First-principles data

Formula & Symmetry & System & Method & Result \\
\hline
Nb3MoCo8 & P3m1 & copper substituting for cobalt (site 4 of 4), 12.5% Cu & GGA-PBEsol & density of states within about 0.4 eV of the Fermi level 1.473 states/eV per atom; net spin moment of the cell 0.000 μB; largest spin moment on one atom 0.000 μB \\
La2Ni3RhGe4 & C222 & Al substituting for Ge (site 1 of 3), 1 in 12 & GAM & density of states within about 0.4 eV of the Fermi level 0.678 states/eV per atom \\
MgCu5 & R32 & neutral vacancy on the copper sublattice (next to 10 Cu and 2 Mg), 24-atom cell & HSE & density of states within about 0.4 eV of the Fermi level 0.259 states/eV per atom \\
Sr5Pt2Sn & Fmmm & Ag substituting for Pt, 1 in 8 & BEEF-vdW & density of states within about 0.4 eV of the Fermi level 0.603 states/eV per atom \\